Within MACE-MPA-0 (machine-learned potential), O on the Se site (O$_{Se}$) in Sb$_{2}$S$_{2}$Se (R3m) (site fraction 1/7) (remark: doubtful: it includes the strain energy of another functional's geometry) is found to have a substitution energy of -1.51 eV.

Within r²SCAN, Sr on the K site (Sr$_{K}$) in K$_{2}$LiAlH$_{6}$ (Fm$\bar{3}$m) (site fraction 1/8) (remark: doubtful) is found to have a substitution energy of 0.41 eV.

Bi on the Sb site (Bi$_{Sb}$) in RhZnSb (F$\bar{4}$3m) (site fraction 1/8) was studied in rev-vdW-DF2 (remark: doubtful: it includes the strain energy of another functional's geometry), where its substitution energy equals 0.55 eV.

Li on the Sn site (Li$_{Sn}$) in SnSb$_{2}$Te$_{4}$ (R$\bar{3}$m) (site fraction 1/4) was studied in rMS-RPBEl (remark: doubtful: it includes the strain energy of another functional's geometry), where its substitution energy equals -0.93 eV.

Ga on the Ge site (Ga$_{Ge}$) (next to 3 Hf and 6 Rh) in HfRhGe (P31m) (site fraction 1/9) was studied in PBEsol, where its substitution energy equals 0.10 eV.

Within SevenNet-0+D3(BJ) (machine-learned potential), S on the Si site (S$_{Si}$) in hexagonal chromium disilicide (site fraction 1/18) is found to have a substitution energy of 0.40 eV.

P substituting for N (4-fold site) in LaZrTaN3 (P21/m) (1 in 12) was studied in r²SCAN, where its substitution energy equals 2.43 eV.

Sb on the S site (Sb$_{S}$) (site 4 of 4) in VSn$_{3}$S$_{4}$Te$_{4}$ (P3m1) (site fraction 1/12) was studied in rVV10 (remark: doubtful: the cells may differ in a second way, such as a distortion that only some of them made, so their differences needn't come from the stated change), where its substitution energy equals 1.00 eV.